DFT results

## Sr-Pt-Pd-Ga compound SrPtPdGa₂ (No. 119)
PBEsol results
remark: doubtful
resistivity from phonons at 300 K (in the basal plane): 27.65 μΩ cm
resistivity from phonons at 300 K (along c): 22.18 μΩ cm
electron-phonon coupling constant λ: 0.426
electrons' mean free path at 300 K: 6.888 nm

## V3Mo3Ge2Si (P-62m), on the lattice of Ti3Mo3Ge2Si
r2SCAN results
remark: doubtful
resistivity from phonons at 300 K (in the basal plane): 255.3 μΩ cm
resistivity from phonons at 300 K (along c): 143.6 μΩ cm
electron-phonon coupling constant λ: 0.655
electrons' mean free path at 300 K: 1.795 nm